DFT results

ωB97X-D3(BJ) gives gaseous SnCl2(CO)⁺ (doublet, cation of: carbonyldichlorotin) a ZPE correction of 0.248 eV, a lowest harmonic vibrational wavenumber of 57 cm-1 and a largest harmonic wavenumber of 2348 cm-1.

HSE06 on r2SCAN+rVV10 geometries gives HfO2 (Pbcn, SG 60) with aluminum at 6.25% of cation sites, charge neutrality being kept by oxygen vacancies at 1.56% of oxygen sites (epitaxially strained to the (001) plane of the polar phase at -3% biaxial strain, in its own lowest-energy orientation, single Hf30Al2O63 SQS) (remark: not checked against measurements) an energy relative to the polar o-phase (Pca2_1) film of -83.8 meV per formula unit.

HSE06 + one-dimensional multiphonon theory predicts that C replacing O in monoclinic HfO2 (on O bonded to 3 Hf at 2.08 Å on average, magnetization 0 μB per cell at charge +4 and 1 μB per cell at charge +3, not the lowest-energy form at charge +3) (remark: it has rearranged away from the named sites; other routes probably dominate; depends on where the coupling is taken; such values missed their lab check badly, and real capture can be far faster) has a direct multiphonon electron capture cross-section at 300 K, charge state +4 of 2e-21 cm², a direct multiphonon electron capture cross-section at 150 K, charge state +4 of 8.8e-22 cm², a direct multiphonon electron capture cross-section at 450 K, charge state +4 of 8.6e-21 cm², a nonradiative electron capture coefficient at 300 K, direct multiphonon emission, for a center initially in charge state +4 of 1.8e-14 cm³/s and a thermal activation energy of σn near 300 K, electron capture at q = +4 of 0.07 eV.

r2SCAN ΔSCF on r2SCAN+rVV10 geometries predicts that a surface Ru atom (bonded to O and 9 Ru, and to In of the adsorbate; 1.2 Å below the adsorbate-free surface's top heavy atom; one of 3 alike) beside intact adsorbed InMe3 on (0001) face of ruthenium with 25% of its hcp hollows filled by oxygen in a 2×2 superstructure (at a coverage of 0.99/nm²) (remark: its lab check passed, but had no case like this; at best metastable, as a reacted form is lower) has a Ru 3d5/2 BE (vs. EF, one-point calibration to experiment) of 280.06 eV, a Ru 3d5/2 CLS relative to the substrate component of 0.07 eV, an initial-state part of BE(Ru 3d5/2) − BE(substrate Ru 3d5/2) of 0.13 eV and a Ru 3d5/2 final-state shift vs. the substrate line of -0.06 eV.

r2SCAN+rVV10 predicts that a free-standing (011) slab of monoclinic (P21/c) ZrO2 with 8 cation layers (after adsorption of 1 HF per 38 Å² on each of the two surfaces) (remark: the same calculation in HSE06 missed its lab check; sensitive to the arrangement of H; the k-mesh can miss a band edge) has a bulk-referenced ionization potential (average of the two surfaces) of 7.58 eV.

DD-RSH-CAM gives P replacing Al in AlAs a luminescence band width at 300 K for capture of a hole by the defect with charge 0 of 0.27 eV.

ωB97M-V//ωB97X-D3(BJ) gives gaseous ZnMe(NEtMe) (name: (ethylmethylamido)(methyl)zinc) (remark: not checked against measurements) a vertical IE of 7.46 eV and an adiabatic ionization potential of 7.25 eV.

HSE06 on r2SCAN+rVV10 geometries predicts that tellurium-doped ZrO2 in the polar Pca2_1 phase, Te on 6.25% of cation sites (unstressed, one Zr30Te2O64 SQS, uniform polarization inversion, polar → tetragonal → reversed polar) (remark: not checked against measurements) has a polarisation switching barrier of 57.0 meV per formula unit.

PBE0-D3(BJ)//ωB97X-D3(BJ) gives the gas-phase dissociation Rh(hfac)(CO)2 → Rh(hfac)(CO) + CO (hfac: hexafluoroacetylacetonato) (remark: not checked against measurements) a dissociation energy at 0 K of 2.32 eV.

DD-PBE0 on HSE06 geometries gives Au at an interstitial site in quartz (SiO2) [P3221, No. 154] (charge 0, spin 1/2, about C1 symmetry, nucleus: Au with 4 O at 2.33 to 2.65 Å and 1 Si at 2.42 Å, part of the defect and with the most spin) (remark: this charge is never the stable one) a spin-up minus spin-down electron count in the atom's Voronoi cell of 0.429 electrons.

RPBE//rev-vdW-DF2 gives NH3 on Rh(111) in the presence of preadsorbed acac (1.3 ligands/nm²) (1.57 nm² cell, acac: acetylacetonate) (remark: the same calculation in rev-vdW-DF2 missed its lab check on clean surfaces) an adsorbate binding energy (negative = attractive) of -0.67 eV.

rev-vdW-DF2 predicts that the reaction Ni(cyclo[CCHCHCHCH])(Cp)* → Ni(Cp)* + cyclo[CCHCHCHCH]* on Ni/Si-terminated NiSi(111) (remark: this method missed its lab check; the saddle has no imaginary mode on a rigid slab) has a forward activation barrier from the adsorbed reactant of 0.06 eV.

LAK on r2SCAN geometries gives an O atom (neighbours Ga at 1.89 Å (which has 5 O), Ga at 1.89 Å (5 O), In at 2.21 Å (6 O); 2.42 Å from the defect) at interstitial H (charge -1; as H on metal; nearest metals Zn at 1.6 Å, Ga at 1.9 Å, Zn at 2.3 Å, Ga at 2.8 Å and Ga at 3.0 Å) in amorphous indium gallium zinc oxide with an atomic ratio of In:Ga:Zn = 2:3:1 (remark: such values missed their lab check; a learned potential made the glass; usually not the lowest form at this charge) a C_Q(¹⁷O) of -3.75 MHz and a quadrupole asymmetry parameter η of 0.51.

PBE0-D3(BJ)//ωB97X-D3(BJ) gives the gas-phase ion-pair formation e⁻ + CuCp(CO) → Cu(CO)⁺ + Cp⁻ + e⁻ (remark: not checked against measurements) a thermodynamic threshold (T = 0 K) of 8.70 eV.

ωB97M-V/SMD//B3LYP-D4 predicts that aqueous silicon–hydrogen bond oxidation in the SiH2(GeH3)–H cluster model of SiGe with H2O2 as the oxidant (3 extra explicit H2O, [etchant] = 1 M, multistep oxidation pathway) (remark: this method missed its lab check) has a gas-phase ΔEel part of the activation Gibbs energy at 25 °C of 79.6 kJ mol⁻¹, a continuum solvation component of the Gibbs free energy barrier at 25 °C of 22.9 kJ mol⁻¹, a ZPE correction to the activation free energy at 25 °C of -4.3 kJ mol⁻¹, a thermal contribution to the activation enthalpy (excluding zero-point energy) at 25 °C of 1.6 kJ mol⁻¹ and a −TΔ‡S (25 °C) of 40.6 kJ mol⁻¹.

PBEsol + Boltzmann transport predicts that PdBi [P63/mmc, No. 194] (remark: the same calculation in r2SCAN missed its lab check) has an a-axis electron mean free path at 295 K, ρλ/ρph of 9.00 nm, an electron mean free path λ along c at 295 K, from the ρλ product and the phonon-limited resistivity of 8.38 nm, a current-weighted electron MFP along a at 295 K of 9.60 nm and a current-weighted electron MFP along c at 295 K of 9.81 nm.